Compound	Symmetry	Functional	Cell volume per atom [Å3/atom]
orthorhombic Co6Mg3AlSi2	#71	MS0	11.5